Calculated properties

r2SCAN on r2SCAN+rVV10 geometries predicts that a surface Pd atom (bonded to 9 Pd, and to C of the adsorbate; 0.2 Å above the adsorbate-free surface's top heavy atom; one of 2 alike) beside reacted AlEt3 (split into C2H5Al (on Pd) and 2 × C2H5 (on Pd)) on bare Pd(111) slab (at a coverage of 0.95/nm²) (remark: other products may be lower) has a ground-state Bader charge of Pd of 0.07 e and a final-state partial charge on Pd from Bader analysis, including the charge of the core hole of 0.21 e.